We ran GGA-PBE on K2BiNbO6 [Fm-3m, cubic] (at the lattice parameters of K2TaNbO6) (remark: doubtful) and found that its ⟨ε_∞⟩ is 5.693 and its direction-averaged n(0) is 2.386.